{"compound": "CO₂(ads) → CO(ads) + O(ads) on Ru(0001) with a preadsorbed CO density of 9.8 nm⁻²", "system": "1.02 nm² cell", "method": "rev-vdW-DF2", "remark": "this method missed its lab check on clean surfaces' barriers; the barrier may be too high, as the path starts above the reactants' lowest state; any barrier to entering the layer is left out", "transition-state energy referenced to the vapour-phase reactant [eV]": 0.24}
{"compound": "dissociation of adsorbed NH₃ into adsorbed NH₂ and H on (CH₃)₃CN-precovered Mo(110) (1.7 (CH₃)₃CN per nm²)", "system": "1.75 nm² cell", "method": "rev-vdW-DF2", "remark": "this method missed its lab check on clean surfaces' barriers; any barrier to entering the layer is left out", "transition-state energy referenced to the vapour-phase reactant [eV]": -0.34}